DFT results

GW (G₀W₀@LDA) gives AlInPAs [P3m1, No. 156] a computed Eg^dir of 0.861 eV.
PET-OMAD-S (machine-learned potential) predicts that Hf₄Si₃Ge [P2/m, No. 10] has an E_f of -0.54 eV/atom.
PBE gives InV₂Nb [Ama2, No. 40] ((001) plane strained biaxially by -1.5%) a maximum distance from Nb to its first-shell neighbors of 3.113 Å and an out-of-plane strain ε⊥ for the (001) orientation of 1.777 %.
MACE-MPA-0 (machine-learned potential) predicts that TiHfSr₂O₆ [I4/m, No. 87] has a V/N of 13.1 Å3/atom.